Computed values

According to DD-PBE0 on HSE06 geometries, Mo_Ti in tetragonal strontium titanium trioxide (charge 0, spin 1, about C4h symmetry) (remark: some of the distortion may be the host's own) has a summed spin population Σρ(Mo) of 1.23 electrons, a summed spin population Σρ(O) of 0.29 electrons, a summed spin population Σρ(Sr) of 0.02 electrons and a summed spin population Σρ(Ti) of 0.46 electrons.